First-principles data

DFT-HSE06 predicts that a cubic InTi3(110) slab [Fm-3m] (6.9 Å thick) (remark: doubtful: the cell's symmetry or starting geometry may have kept it from a lower structure) has a highest spin magnetic moment among all atomic sites of 1.695 μ_B.
RPA@r²SCAN gives orthorhombic SiGeC2 [Pmn21] a mixing enthalpy with respect to P42/mnm SiC and P42/mnm GeC of 14.34 meV per atom.
BEEF-vdW predicts that orthorhombic Cd4Ca3 [Immm] has an atomic volume of 30 Å3/atom.
DFT-HSE06 predicts that C54 Al2Ru has a computed minimum direct band gap of 1.720 eV.
DFT-PBEsol gives a Hf dopant on a Ni site in infinite-layer NiLaO2 (1 out of 8) (remark: doubtful) an electronic density of states near the Fermi level (within about 0.4 eV) of 0.199 states/eV per atom, a spin polarisation of the electronic states near the Fermi level of -22.42 %, a net spin magnetic moment per cell of 1.044 μ_B and a highest spin magnetic moment among all atomic sites of 0.727 μ_B.
DFT-HSE06 predicts that tetragonal USiS [P4/nmm] has a highest spin magnetic moment among all atomic sites of 1.804 μ_B.
HSE03 predicts that the (110) surface of BeCdO2 [I-42d] (6.5 Å film) has a computed minimum direct band gap of 3.247 eV.
HISS predicts that monoclinic Sn3Se4 [C2/m] has a computed VBM–CBM gap of 0.0 eV.
DFT-PBEsol predicts that an α-gallium sesquioxide(0001) slab [R-3c] (6.7 Å thick) has an EA of 4.1 eV. Experiment gives Ga2O3 (C2/m) an electron affinity of 4 eV (approximate).
DFT-PBEsol predicts that monoclinic Zn2Ca3Sr4 [C2/m] has a formation energy from the elements of 0.0 eV atom⁻¹.
DFT-r2SCAN predicts that Zr4CN2 [Imma] has an electronic density of states near the Fermi level (within about 0.4 eV) of 0.317 states/eV per atom and a mixing enthalpy with respect to Cmmm Zr4N3 and Cmmm Zr4C3 of -20.57 meV per atom.
DFT-HSE06 gives In3Ga3As2Sb4 [C222] a computed VBM–CBM gap of 0.0 eV.